DFT results

Within rev-vdW-DF2, the (CH3)3CN/MoSi2(110) adlayer (tetragonal, Mo/Si-terminated substrate) (slab cell with a surface area of 1.25 nm²) (remark: not checked against measurements; a forced packing, past saturation) is found to have an adsorbate formation energy, averaged over all adsorbates at 4.0/nm², with respect to CH4(g), NH3(g) and H2(g) of 2.27 eV.

Within rev-vdW-DF2, CN-covered Ni/Si-terminated NiSi(010) (b < a < c setting) (slab cell with a surface area of 1.16 nm²) (remark: not checked against measurements; lies above a mixture of thinner and denser layers in rev-vdW-DF2) is found to have an adsorbate formation energy, averaged over all adsorbates at 8.7/nm², with respect to CH4(g), NH3(g) and H2(g) of 2.60 eV and an adsorbate formation energy, averaged over all adsorbates at 10.4/nm², with respect to CH4(g), NH3(g) and H2(g) of 2.91 eV.

Al(CH3)-covered Ru(10-11) (slab cell with a surface area of 0.93 nm²) was studied in RPBE//rev-vdW-DF2 (remark: not checked against measurements; at best metastable in rev-vdW-DF2; a forced packing, past saturation), where its E_f per adsorbate at 11.9 nm⁻² (average, referenced to Al(s), CH4(g) and H2(g)) equals 0.11 eV and its E_f per adsorbate at 13.0 nm⁻² (average, referenced to Al(s), CH4(g) and H2(g)) equals 0.39 eV.

Within RPBE//rev-vdW-DF2, the Rh(111) surface with a cyclopentadienyl adlayer (slab cell with a surface area of 1.57 nm²) (remark: not checked against measurements; a forced packing, past saturation) is found to have an average formation energy per adsorbate with respect to CH4 and H2 gases, 3.8 adsorbates/nm² of 6.94 eV.